First-principles data

r2SCAN+rVV10 run on wurtzite GaN co-doped with Be (25% of cation sites) and Zr (25% of cation sites), fully relaxed, single Ga24Be12Zr12N48 SQS, single domain finished: e33^clamped-ion = -0.78 C m⁻², internal-strain contribution to the piezoelectric constant e33 = 2.48 C m⁻², clamped-ion C33 = 401 GPa
r2SCAN+rVV10 run on polar orthorhombic (Pca21) Hf0.5Zr0.5O2 with Ag on 6.25% of the cation sites and compensating vacancies on 4.69% of the O sites, stress-free, one quasi-random Hf15Zr15Ag2O61 cell, single domain, axis 1 the long one and 3 along the polarization as counted from fluorite (remark: functionals disagree widely) finished: e33^clamped-ion = 0.50 C m⁻², internal-strain contribution to the piezoelectric constant e33 = -1.03 C m⁻²
r2SCAN+rVV10 run on Al,Mo-codoped polar orthorhombic HfO2 (Pca2₁) with 6.25% Al and 3.12% Mo on the cation sites, σ = 0, Hf29Al2MoO64 SQS (one configuration), monodomain, direction 1 = longest axis, direction 3 = +P defined from the fluorite structure finished: e33^clamped-ion = 0.59 C m⁻², internal-strain contribution to the piezoelectric constant e33 = -2.42 C m⁻², clamped-ion C33 = 461 GPa
r2SCAN+rVV10 run on polar Pca2₁ HfO2 containing Y on 12.5% of cation sites together with compensating O-site vacancies on 3.12% of O sites, (111) film, -2% biaxial strain, Hf28Y4O62 SQS cell, single domain, axis 1 = long axis, axis 3 ∥ P (fluorite reference) finished: e33^clamped-ion = 0.49 C m⁻², internal-strain contribution to the piezoelectric constant e33 = -1.56 C m⁻², clamped-ion C33 = 456 GPa
r2SCAN+rVV10 run on polar Pca2₁ phase of Hf0.5Zr0.5O2 with 6.25 cat.% La and H on 3.12% of anion sites, σ = 0, Hf15Zr15La2O62H2 SQS (one configuration), monodomain, direction 1 = longest axis, direction 3 = +P defined from the fluorite structure finished: e33^clamped-ion = 0.59 C m⁻², internal-strain contribution to the piezoelectric constant e33 = -2.16 C m⁻², clamped-ion C33 = 418 GPa